A Hf-for-Sc substitution (Hf_Sc) (site 1 of 2) in CaSc₄Se₅ (C2/m) (1 in 12) was studied in DFT (PBEsol), where its substitution energy equals 1.60 eV.

A Pd-for-Pt substitution (Pd_Pt) in SrPt₂GaAl (I4̄m2) (1 in 10) was studied in hybrid DFT (HSE06), where its substitution energy equals 0.50 eV.

An Ag-for-Mg substitution (Ag_Mg) in half-Heusler MgNiSb (1 in 8) was studied in DFT (PBEsol), where its substitution energy equals 1.24 eV.

Within DFT-LDA, a Hg-for-Au substitution (Hg_Au) in Au₂Cu₁₃ (P1̄) (1 in 4) (remark: doubtful: it includes the strain energy of another functional's geometry) is found to have a substitution energy of 0.03 eV.

An As-for-Se substitution (As_Se) in Nb₂Pt₃S₈Se₂ (P3̄m1) (1 in 6) was studied in SevenNet-0 (machine-learned potential) (remark: doubtful: it includes the strain energy of another functional's geometry), where its substitution energy equals 0.27 eV.

Al substituting for Zn (next to 4 S) in Mg2Zn2S3Se (R3m) (1 in 8) was studied in hybrid DFT (HSE06) (remark: doubtful: it includes the strain energy of another functional's geometry), where its substitution energy equals 1.30 eV.

Within MACE-MPA-0 (machine-learned potential), a Cu-for-Nb substitution (Cu_Nb) in NbS (niobium monosulfide) (P3m1) (1 in 18) is found to have a substitution energy of 1.67 eV.

Within DFT (r2SCAN), a Sn-for-As substitution (Sn_As) (site 2 of 2) in In₃N₂As (P3m1) (1 in 6) (remark: doubtful) is found to have a substitution energy of 1.37 eV.

Mg substituting for In (site 3 of 7) in In7AlP2Sb6 (Pm) (1 in 14) was studied in hybrid DFT (HSE06) (remark: doubtful: it includes the strain energy of another functional's geometry), where its substitution energy equals 0.05 eV.

Within DFT-LDA, a Zn-for-Ga substitution (Zn_Ga) in GaAlTe₂ (P6̄m2) (1 in 8) (remark: doubtful: it includes the strain energy of another functional's geometry) is found to have a substitution energy of 0.29 eV.

Within DFT (PBEsol), Lu substituting for In in zinc-blende InP (F-43m) (1 in 16) is found to have a substitution energy of -1.19 eV.

Within SevenNet-0 (machine-learned potential), a Br-for-Cl substitution (Br_Cl) (site 1 of 2) in Cs₂NbOCl₅ (I4mm) (1 in 20) is found to have a substitution energy of 0.34 eV.

Pd substituting for Pt in LiLaPtSn (F-43m) (1 in 8) was studied in DFT (PBEsol), where its substitution energy equals 0.28 eV.

Within r²SCAN+D3(BJ), Se substituting for S (site 1 of 2) in AuAgS4 (P2/c) (1 in 16) (remark: doubtful: it includes the strain energy of another functional's geometry) is found to have a substitution energy of 0.12 eV.

A Te-for-Mg substitution (Te_Mg) in MgC₂ (magnesium acetylide) (P4₂/mnm) (1 in 8) was studied in DFT-LDA (remark: doubtful: it includes the strain energy of another functional's geometry), where its substitution energy equals 4.88 eV.

An Os-for-Ru substitution (Os_Ru) (site 1 of 3) in Sc₆Ru₅Fe (C2/m) (1 in 10) was studied in DFT (PBEsol), where its substitution energy equals 0.38 eV.

An As-for-S substitution (As_S) (next to 1 Cu, 1 Hf and 2 Sc) in ScCuHfS₄ (Imma) (1 in 16) was studied in PET-OMat-S (machine-learned potential), where its substitution energy equals 2.50 eV.

A Ga-for-Ge substitution (Ga_Ge) in Sc₂V₂GeSi (P4mm) (1 in 4) was studied in DFT (PBEsol), where its substitution energy equals 0.91 eV.

Within rVV10, a Hf-for-Ta substitution (Hf_Ta) in 2Ha-tantalum diselenide (1 in 8) is found to have a substitution energy of -0.84 eV.

A Zn-for-Ga substitution (Zn_Ga) (site 2 of 2) in In₃Ga₂As₄Sb (R3m) (1 in 8) was studied in DFT (r2SCAN) (remark: doubtful), where its substitution energy equals 0.31 eV.

Within DFT (r2SCAN), a Zn-for-Cu substitution (Zn_Cu) (site 3 of 3) in Y₂Cu₄SnGe₃ (C222) (1 in 12) is found to have a substitution energy of 0.37 eV.

A P-for-C substitution (P_C) (site 5 of 6) in HfTa₂Nb₃C₆ (P3m1) (1 in 24) was studied in DFT (PBEsol) (remark: doubtful), where its substitution energy equals 1.25 eV.

A Ni-for-Co substitution (Ni_Co) (site 2 of 4) in TaNbW₂Co₈ (P3m1) (1 in 24) was studied in DFT (PBEsol) (remark: doubtful: the cells may be in different spin or electronic states, so their differences needn't come from the stated change), where its substitution energy equals 0.07 eV.

A Fe-for-Ta substitution (Fe_Ta) in Ta₂O₅ (tantalum pentoxide) (Cmmm) (1 in 8) was studied in DFT (r2SCAN), where its substitution energy equals 8.52 eV.